Computed values

Formula & Space group & Method & E$_{f}$ [eV per atom] \\
\hline
K2AgCuTe2 & P-6m2 & HSE06 & -0.75 \\
ordered Mg$_{0.5}$Zn$_{0.5}$O & Pna2$_{1}$, orthorhombic & MACE-MPA-0 (machine-learned potential) & -2.18 \\